First-principles data

Bi1 Li3 O4 [Fmmm, no. 69]; DD-r2SCANH; median photon energy of the optical transitions: 8.348 eV